Computed values

LAK on r2SCAN geometries run on amorphous InGaO_x (In/Ga = 1/5), Ga atom (bonded to 4 O; to 5 O without the defect; 2.05 Å from the defect) at an O vacancy (charge 0; the missing O was bonded to 3 Ga; nearest metals Ga at 1.5 Å, Ga at 1.6 Å, Ga at 2.1 Å, Ga at 3.3 Å and Ga at 3.4 Å) (remark: such values missed their lab check; a learned potential made the glass; the sign means little, as η is near 1) finished: quadrupole coupling C_Q of ⁷¹Ga = 20.6 MHz
LAK on r2SCAN geometries run on amorphous Ga-Zn oxide (Ga:Zn = 5:1), Ga atom (bonded to 4 O; 3.15 Å from the defect) at an O vacancy holding one H (charge +1; as H on metal; the missing O was bonded to 3 Ga; nearest metals Ga at 1.6 Å, Ga at 1.9 Å, Ga at 2.3 Å, Ga at 3.2 Å and Ga at 3.6 Å) (remark: such values missed their lab check; a learned potential made the glass; includes a lasting rearrangement of the glass) finished: quadrupole coupling C_Q of ⁷¹Ga = -14.4 MHz
DFT (r2SCAN) run on amorphous 2:3:1 indium-gallium-zinc oxide, Ga atom (bonded to 4 O; 3.96 Å from the defect) at an O vacancy (charge 0; the missing O was bonded to 1 In and 2 Ga; nearest metals Ga at 1.6 Å, In at 1.7 Å, Ga at 2.8 Å, Ga at 3.2 Å and Ga at 3.6 Å) (remark: such values missed their lab check; a learned potential made the glass; includes a lasting rearrangement of the glass) finished: quadrupole coupling C_Q of ⁷¹Ga = 21.0 MHz, field-gradient asymmetry η = 0.39
DFT (r2SCAN) run on amorphous GaZnO_x (Ga/Zn = 1/1), Ga atom (with a share of the trapped electrons; neighbours O at 1.86, 1.87 and 1.92 Å; nearest metal Ga at 2.63 Å; 1.62 Å from the defect) at an O vacancy (charge 0; the missing O was bonded to 2 Ga and 1 Zn; nearest metals Ga at 1.5 Å, Ga at 1.6 Å, Zn at 2.3 Å, Zn at 3.3 Å and Ga at 3.6 Å) (remark: such values missed their lab check; a learned potential made the glass) finished: quadrupole coupling C_Q of ⁷¹Ga = 17.1 MHz, field-gradient asymmetry η = 0.54
LAK on r2SCAN geometries run on amorphous GaZnO_x (Ga/Zn = 2/1), Ga atom (with a share of the trapped electrons; neighbours O at 1.79, 1.97 and 1.99 Å; nearest metal Ga at 2.44 Å; 1.23 Å from the defect) at an O vacancy (charge 0; the missing O was bonded to 2 Ga and 1 Zn; nearest metals Ga at 1.2 Å, Ga at 1.5 Å, Zn at 2.7 Å, Ga at 3.5 Å and Zn at 3.6 Å) (remark: such values missed their lab check; a learned potential made the glass; includes a lasting rearrangement of the glass) finished: quadrupole coupling C_Q of ⁷¹Ga = -40.3 MHz, field-gradient asymmetry η = 0.06
HSE06 on r2SCAN geometries run on amorphous InGaO_x (In/Ga = 2/1), Ga atom (bonded to 5 O at 1.88 to 1.96 Å), quenched, defect-free, sample ID 5 (remark: such values missed their lab check; a learned potential made the glass) finished: quadrupole coupling C_Q of ⁷¹Ga = 24.4 MHz
DFT (r2SCAN) run on amorphous 1:4:1 indium-gallium-zinc oxide, Ga atom (bonded to 4 O; 3.76 Å from the defect) at interstitial H (charge -1; as a hydroxyl; nearest metals Ga at 2.4 Å, Zn at 2.5 Å, Ga at 2.8 Å, In at 2.8 Å and Zn at 3.0 Å) (remark: such values missed their lab check; a learned potential made the glass; metals trap two of the electrons, and in HSE06 such forms are almost never as stable as charge +1) finished: quadrupole coupling C_Q of ⁷¹Ga = -17.0 MHz, field-gradient asymmetry η = 0.72
DFT (r2SCAN) run on amorphous 3:2:1 indium-gallium-zinc oxide, Ga atom (bonded to 4 O at 1.83 to 1.88 Å) (the higher in coupling of 2 such), quenched, defect-free, sample ID 3 (remark: such values missed their lab check; a learned potential made the glass; the sign means little, as η is near 1) finished: quadrupole coupling C_Q of ⁷¹Ga = 18.5 MHz, field-gradient asymmetry η = 1
HSE06 on r2SCAN geometries run on amorphous In-Ga-Zn oxide (In:Ga:Zn = 3:1:1), Ga atom (bonded to 4 O; 2.57 Å from the defect) at interstitial H (charge +1; as a hydroxyl; nearest metals In at 2.5 Å, Ga at 2.6 Å, In at 2.7 Å, In at 2.7 Å and In at 2.7 Å) (remark: such values missed their lab check; a learned potential made the glass) finished: quadrupole coupling C_Q of ⁷¹Ga = -10.9 MHz
DFT (r2SCAN) run on amorphous InGaO_x (In/Ga = 1/2), Ga atom (bonded to 4 O; 3.79 Å from the defect) at interstitial H (charge -1; as H on metal; nearest metals In at 1.8 Å, Ga at 2.3 Å, Ga at 2.5 Å, In at 3.0 Å and In at 3.1 Å) (remark: such values missed their lab check; a learned potential made the glass; usually not the lowest form at this charge) finished: quadrupole coupling C_Q of ⁷¹Ga = -15.8 MHz, field-gradient asymmetry η = 0.17
HSE06 on r2SCAN geometries run on amorphous Ga2O3, Ga atom (bonded to 5 O; 2.71 Å from the defect) at interstitial H (charge -1; as H on metal; nearest metals Ga at 1.5 Å, Ga at 2.6 Å, Ga at 2.6 Å, Ga at 2.7 Å and Ga at 3.4 Å) (remark: such values missed their lab check; a learned potential made the glass; usually not the lowest form at this charge) finished: quadrupole coupling C_Q of ⁷¹Ga = 15.6 MHz
LAK on r2SCAN geometries run on amorphous 1:2:1 indium-gallium-zinc oxide, Ga atom (bonded to 4 O; 3.48 Å from the defect) at interstitial H (charge -1; as H on metal; nearest metals Ga at 1.6 Å, In at 2.1 Å, Zn at 2.9 Å, Zn at 3.4 Å and Zn at 3.4 Å) (remark: such values missed their lab check; a learned potential made the glass; usually not the lowest form at this charge; includes a lasting rearrangement of the glass; the sign means little, as η is near 1) finished: quadrupole coupling C_Q of ⁷¹Ga = 18.0 MHz